Calculated properties

Within PBEsol, ordered GaP₀.₅As₀.₅ (space group P3m1, #156) (under 1.5 GPa) (remark: without LO-TO splitting) is found to have a highest optical phonon frequency at Γ of 358 cm^-1.